First-principles data

Within r2SCAN meta-GGA, tetragonal AlMnSi in P4/nmm is found to have a net magnetic moment μ of 0.71 μB per atom.

monoclinic IrCdLa2O6 in P21/c was studied in DFT (PBE), where its net magnetic moment μ equals 0.10 μB per atom.

orthorhombic NbTaTi in Pnma was studied in r2SCAN meta-GGA, where its net magnetic moment μ equals 0.00 μB per atom.

cubic Be4NbTa in F-43m was studied in r2SCAN meta-GGA, where its net magnetic moment μ equals 0.00 μB per atom.

Within r²SCAN+rVV10, PbAl2GeO6 in R-3 is found to have a net magnetic moment μ of 0.00 μB per atom.

rhombohedral MgCaP2S6 in R3 was studied in r2SCAN meta-GGA, where its net magnetic moment μ equals 0.00 μB per atom.

Within r2SCAN meta-GGA, orthorhombic BeGd2O4 in Pnma is found to have a net magnetic moment μ of 0.00 μB per atom.

rhombohedral HfHgCl6 in R-3 was studied in r²SCAN+rVV10, where its net magnetic moment μ equals 0.00 μB per atom.

Within DFT (PBE), tetragonal IrAgF8 in P4212 is found to have a net magnetic moment μ of 0.00 μB per atom.

Within r²SCAN+rVV10, monoclinic AuCuRb2I6 in C2/m is found to have a net magnetic moment μ of 0.00 μB per atom.

rhombohedral Co3Gd2As in R-3m was studied in r2SCAN meta-GGA, where its net magnetic moment μ equals 0.00 μB per atom.

Within LAK, LiCaP in Pnma is found to have a net magnetic moment μ of 0.00 μB per atom.

tetragonal MnSrO2 in I-42d was studied in r²SCAN+U, where its net magnetic moment μ equals 0.00 μB per atom.

NaLiCl2 in P-4n2 was studied in r²SCAN+rVV10, where its net magnetic moment μ equals 0.00 μB per atom.

Within DFT (PBE), YPdAs in P-62m is found to have a net magnetic moment μ of 0.00 μB per atom.

Within r²SCAN+U, monoclinic ZnFe3O10P2 in P21/c is found to have a net magnetic moment μ of 0.00 μB per atom.

Within r2SCAN meta-GGA, rhombohedral Ga15Co11Mn6 in R-3m (remark: the magnetic order is undecided) is found to have a net magnetic moment μ of 0.00 μB per atom.

CsKHg2F6 in P4/mmm was studied in r2SCAN meta-GGA, where its net magnetic moment μ equals 0.00 μB per atom.

FeOCl in Imma was studied in r²SCAN+rVV10, where its net magnetic moment μ equals 0.00 μB per atom.

monoclinic NaKSi2 in C2/c was studied in r2SCAN meta-GGA, where its net magnetic moment μ equals 0.00 μB per atom.

orthorhombic Fe2SrOS2 in Pmmn was studied in r2SCAN meta-GGA, where its net magnetic moment μ equals 0.00 μB per atom.

rhombohedral ErNaSe2 in R-3m was studied in r²SCAN+rVV10 (remark: 4f moments left out), where its net magnetic moment μ equals 0.00 μB per atom.

Within r²SCAN+rVV10, rhombohedral H6O10SrS2 in R-3c is found to have a net magnetic moment μ of 0.00 μB per atom.

Within DFT (PBE), Li2ZrPt in F-43m is found to have a net magnetic moment μ of 0.00 μB per atom.